Calculated properties

Within PET-MAD-S 1.6 (machine-learned potential), the (001) hafnium disulfide surface (Fd-3m) (5.1 Å film) is found to have a surface energy of 0.60 J/m2. Within r2SCAN+D3(BJ)-ATM, the (001) lanthanum vanadate surface (I4_1/a) (5.9 Å film) is found to have a surface energy of 0.82 J/m2.